Simulation summary

crystal  space group  case  functional  heat of solution of O on C's site [eV]  heat of solution of O on C's site at saturation [eV]  change of volume by one atom of O on C's site [Å³]
scandium tantalum carbide (Sc4Ta2C5)  P2/m  isolated O solute atom  r²SCAN  -7.48  -0.63  -3.4
potassium gold carbide (KAuC)  Cmcm  isolated O solute atom  r²SCAN  3.19  6.89  -2.1
ordered Hf0.8Ti0.2C  I4/m  isolated O solute atom  r²SCAN  -5.63  -0.34  -0.4
Nb4GaC3  P63/mmc  dilute O solute  r²SCAN  -3.37  0.53  1.6
vanadium tungsten carbide (VWC)  Pna2_1  isolated O solute atom  r²SCAN  -1.49  2.32  -0.4
niobium vanadium carbide (Nb4V3C6)  R3  isolated O solute atom  r²SCAN  -2.19  1.43  -0.3
BaSiC3  P6_3/mmc  isolated O solute atom  r²SCAN  2.34  7.65  -0.7
niobium molybdenum carbide (Nb9Mo2C9)  P-1  isolated O solute atom  r²SCAN  -2.35  1.30  -1.3